First-principles data

crystal, space group, system, theory, remark, result
quadruple perovskite CaCu3Mn4O12, No. 204, -, r²SCAN+rVV10, "doubtful: the cells may be in different spin or electronic states, so their differences needn't come from the stated change", largest spin moment on one atom 2.689 μB
Ti3Ir, No. 71, "(010) surface, film 8.8 angstroms in thickness", HSE03, -, density of states within about 0.2 eV of the Fermi level 0.904 states/eV per atom
ZrTi2NiSi4, No. 6, "titanium-site tungsten (W_Ti) (4-fold site), doped with 12.5% tungsten", DFT-r2SCAN, -, lattice constant a 5.094 Å; lattice constant b 3.677 Å; lattice constant c 6.319 Å; mean distance from the doped site to its 4 nearest neighbours 2.562 Å; change in volume per atom -0.517 %
Rh2Al5, No. 194, -, DFT-PBEsol, -, density of states within about 0.4 eV of the Fermi level 0.177 states/eV per atom
Sc6RuBi2, No. 189, "neutral hydrogen in an interstitial position (H_i), relative to the pure elements, supercell of 27 atoms", PET-MAD-S 1.6 (machine-learned potential), -, formation energy -0.81 eV
Co7Pt, No. 225, "platinum-site palladium (Pd_Pt), substitution level 1/4", DFT (LDA), -, density of states within about 0.4 eV of the Fermi level 1.265 states/eV per atom; spin polarisation near the Fermi level -56.44 %; net spin moment of the cell 47.37 μB; largest spin moment on one atom 1.782 μB
AuAsO4, No. 82, -, MACE-MPA-0 (machine-learned potential), -, lowest optical phonon at the zone centre (negative if imaginary) 152.4 cm⁻¹
Mg4PdZn2, No. 166, "(0001) surface, film 14.4 angstroms in thickness", PET-OMat-S (machine-learned potential), -, surface energy 0.68 J/m²
PdSe (palladium(II) selenide), -, "film with its surfaces parallel to the (11-20) planes, thickness: approx. 11 Å", DFT-r2SCAN, -, density of states within about 0.2 eV of the Fermi level 0.443 states/eV per atom
Cd5ZnO6, No. 12, "(010) surface, film 9.8 angstroms in thickness", DFT-PBEsol, -, surface energy 1.23 J/m²
Y6C3BrCl5, Cm, -, PET-MAD-S 1.6+D3(BJ) (machine-learned potential), -, bulk modulus 35 GPa
KCN5O2, Cc, -, DFT-r2SCAN, -, volume 13.8 Å³ per atom
Ba2PdGe, -, "film with its surfaces parallel to the (11-20) planes, thickness t ≈ 9 Å (ordered-cell indices), Ni substitution at the outermost Pd sites", DFT-PBEsol, -, mean distance to the nearest neighbour 2.748 Å; height between the outermost atoms 6.736 Å; distance from a replaced site to the nearest atom of the rest of the film 2.330 Å
Mn2Ag2AlS6, No. 12, "(110) surface, film 9.7 angstroms in thickness", DFT (LDA), -, work function 5.71 eV
Y4Al2O, -, "film with its surfaces parallel to the (100) planes, thickness t ≈ 11 Å (ordered-cell indices), In substitution at the outermost Y sites", DFT-HSE06, -, calculated band gap 0.00 eV
Zr3Ti3Ge2P, No. 189, "titanium-site tungsten (W_Ti), substitution level 1/9", r²SCAN+SOC, -, density of states within about 0.4 eV of the Fermi level 0.519 states/eV per atom